First-principles data

With MS2, we obtain for GeTi [P4/mmm, no. 123] a N(E) within ~0.2 eV of EF of 0.512 states/eV per atom.